{"formula": "reaction TaCl3(g) + e⁻ → TaCl2(g) + Cl⁻(g)", "xc": "r2SCAN-D4//ωB97X-D3(BJ)", "remark": "not checked against measurements; a ground state's spin is unsure", "minimum energy thermochemically required for the reaction at 0 K [eV]": 1.34}
{"formula": "NiSi", "sg": "Pnma", "case": "freestanding NW (wire axis ∥ [100], D = 0.42 nm), longitudinal transport at 300 K, one 6-atom Ni3Si3 unit per period", "xc": "RPBE on rescaled r2SCAN geometries", "remark": "not checked against measurements; partly reconstructed from the ideal cut", "ballistic quantum conductance at ΔEF = -0.2 eV [G₀]": 1.35, "ballistic quantum conductance at ΔEF = -0.1 eV [G₀]": 0.431, "ballistic quantum conductance at ΔEF = +0.1 eV [G₀]": 0.792, "ballistic quantum conductance at ΔEF = +0.2 eV [G₀]": 1.85}